Simulation summary

* C₂H₂ adsorbed on Ir(111) with an Zn precoverage of 15.5 nm⁻², surface cell area 1.03 nm²: rev-vdW-DF2 minimum adsorbate–surface C–Zn distance 2.01 Å, C–H bond distance in the adsorbate 1.10 Å, r(C–C) within the adsorbate 1.37 Å
* Pt(MeCp)Me3 adsorbed on bare amorphous InGaZnO4, coverage 0.86 × 10¹⁴ cm⁻², molecular state: r2SCAN+rVV10 (remark: one small patch, and a learned potential made the glass) shortest C-Zn bond length between adsorbate and surface 2.25 Å, largest-magnitude change in Pt-C bond length on adsorption (signed) 0.057 Å, largest C-C bond length change upon adsorption 0.026 Å